Simulation summary

[DFT (PBEsol)] RbAuO2 in C2/m: ε(0) = 8
[DFT (PBEsol)] Ba₃GeO₅ in P4̄3m: ε(0) = 18
[DFT (PBEsol)] Hf₃Ge₃N₈ in R3̄m: ε(0) = 26
[r2SCAN meta-GGA] Ba₂CdAl₂O₆ in C2/m: ε(0) = 18
[DFT (PBEsol)] GaAlS3 in Cc: ε(0) = 10
[DFT (PBEsol)] Al₂GaSbAs₂ in P1 (remark: doubtful): ε(0) = 14
[DFT (PBEsol)] K₂Ca₂BiAs in P4mm, -0.75% isotropic strain within the (001) plane (remark: doubtful): ε(0) = 15
[r2SCAN meta-GGA] Sr5Se4Te in Immm, +1.2% uniaxial strain along [001]: ε(0) = 11
[r2SCAN meta-GGA] LuSF in Cmcm: ε(0) = 24
[DFT (PBEsol)] NaYS₂ in I4₁/amd: ε(0) = 16
[SG4] CaCdOS in P6₃mc, constrained to the CaCdOSe lattice: ε(0) = 14
[r2SCAN meta-GGA] ordered Mo₀.₂₅W₀.₇₅O₃ in P1: ε(0) = 32